Computed values

crystal  symmetry  case  method  DOS within ~0.2 eV of E<sub>F</sub> [states/eV per atom]
cubic Hf<sub>3</sub>Pt  Pm-3n, no. 223  constrained to the Ti<sub>3</sub>Pt lattice  DFT (LDA)  0.910